Simulation summary

compound  method  d(C–N) at the transition state for the bond being cleaved [Å]  imaginary frequency of the transition state (magnitude, rigid slab) [1/cm]  net Bader charge of the adsorbate at the transition state [e]  zero-point energy correction to the forward activation energy [eV]
CH3NH2* → CH3* + NH2* on the Si-terminated (10-11) surface of hexagonal MoSi2  rev-vdW-DF2  2.11  569  -0.40  -0.15